Crystal & Symmetry & Case & Functional & Elastic strain energy [meV atom⁻¹] & avg. in-plane stress (+ = tension) [GPa] \\
\hline
Al3 As3 Ga1 P1 & R3m, no. 160 & (0001) biaxial strain, ε$_{∥}$ = +2%, ε$_{⊥}$ = 0 & PET-MAD-S 1.6 (machine-learned potential) & 9.408 & 3.233 \\